First-principles data

Within HSE06@PBE, Ge3Hf3N8 (space group P-6, #174) is found to have a calculated energy gap of 2.90 eV.
Within PBEsol+D3(BJ), Ga5InP3As3 (space group Cm, #8) (-2.25% (001) biaxial strain) is found to have an average electron effective mass of 0.11 m₀.
Within rSCAN, MnFeCo2Ni4 (space group Pmm2) (remark: doubtful: it includes the strain energy of another functional's geometry) is found to have a ΔHf of -0.12 eV/atom.
Within r2SCAN meta-GGA, Ca3AsBr3 (space group Pm-3m, #221) (with the lattice vectors of Ca3AsCl3) is found to have a Hill-averaged Poisson ratio of 0.266, a polycrystalline longitudinal sound velocity of 5.046 km/s, a transverse elastic wave velocity in the polycrystal of 2.849 km/s and a Debye temperature (elastic) of 313.9 K.
In experiments on unstrained AgCl (rock salt (B1), Fm-3m), the static permittivity is 12.3 (at 1 MHz). rock-salt AgCl (space group Fm-3m) (-1.5% uniaxial strain along [001]) was studied in r2SCAN+D4, where its static εr equals 10.4.
Within WC, MoSrO2S (space group P4/mmm, #123) is found to have a calculated energy gap of 0.00 eV.
V3YSr2O8 (space group P4/mmm, #123) was studied in PBE+U, where its average volume per atom equals 13.2 Å³ per atom.
Within GGA-PBEsol, Cd3PSb (space group Cmme) (on the lattice of Cd3PAs) (remark: doubtful) is found to have an average DOS within approximately ±0.2 eV of the Fermi level of 0.208 states/eV per atom.
Within PBE+D3(BJ), MoWS3Se (space group P3m1, #156) (uniaxially strained by -1.5% along [0001]) is found to have a minimum optical phonon frequency ω_min at the Γ point (imaginary modes negative) of 36.76 cm⁻¹.
Within PET-OMat-S (machine-learned potential), kappa-AlFe3C is found to have a ΔHf of -0.20 eV/atom.
SnSiO4 (space group C2, #5) (+1.2% (010) biaxial strain) was studied in MACE-MPA-0+D3(BJ) (machine-learned potential), where its energy relative to the unstrained structure equals 1.149 meV/atom and its mean in-plane stress (negative in compression) equals 0.876 GPa.
Zn8S7Se (space group P3m1, #156) (-0.75% (0001) biaxial strain) was studied in MACE-MPA-0 (machine-learned potential), where its average volume per atom equals 20.4 Å³ per atom.